crystal, symmetry, theory, result, experiment
GaCl, C2/m, HSE06, theoretical smallest direct gap 1.34 eV, -
SrHgO₂, #166, HSE06, theoretical smallest direct gap 4.23 eV, -
CuGeI₃, #156, HSE06, theoretical smallest direct gap 1.49 eV, -
K₄SnO₄, #2, HSE06, theoretical smallest direct gap 4.07 eV, -
BiSbBr6, R3, HSE06+D3, theoretical smallest direct gap 3.13 eV; calculated density 5.05 g/cm3, -
WN₂, #187, HSE06, theoretical smallest direct gap 2.00 eV, -
KLuO₂, #166, HSE06, theoretical smallest direct gap 5.44 eV, -
BaIn₂Te₄, #66, HSE06, theoretical smallest direct gap 1.85 eV, -
CsHf2N3, P-3m1, HSE06, theoretical smallest direct gap 2.82 eV, -
SbB3O6, C2, HSE06, theoretical smallest direct gap 5.85 eV, -
SC16 CuCl, -, HSE06, theoretical smallest direct gap 2.18 eV, CuCl (F-43m): band gap = 3.4 eV (0 K)
CsCu₃S₂, #164, HSE06, theoretical smallest direct gap 2.86 eV, -
Th₃O₄Se₂, #139, HSE06, theoretical smallest direct gap 2.01 eV, -
CsYMgSe₃, #63, HSE06, theoretical smallest direct gap 3.44 eV, -
beta-SrBr2, Fm-3m, HSE06, theoretical smallest direct gap 5.62 eV, -
hemimorphite (Zn₄Si₂O₇(OH)₂·H₂O), -, HSE06, theoretical smallest direct gap 5.46 eV, -
RaCaSbH, #129, HSE06, theoretical smallest direct gap 1.25 eV, -
In2ZrBr6, P4/mnc, HSE06, theoretical smallest direct gap 2.92 eV, -
KSiBO₄, #149, r²SCAN, theoretical smallest direct gap 5.87 eV, -
Na₂SnS₃, #12, HSE06, theoretical smallest direct gap 2.77 eV, -
Mg2Au3TaO6, C2/m, HSE06, theoretical smallest direct gap 2.11 eV, -
Ba(BrO₃)Br, #160, r²SCAN, theoretical smallest direct gap 3.83 eV, -
ZnAu2I4, I41/a, HSE06, theoretical smallest direct gap 2.72 eV, -
CuPt-ordered GaAs₀.₅P₀.₅, -, HSE06, theoretical smallest direct gap 1.75 eV, "GaAs0.5P0.5 (alloy, F-43m): smallest direct gap = 2.04 eV (polycrystal, 1e+17 carriers per cm³, 300 K, electroreflectance)"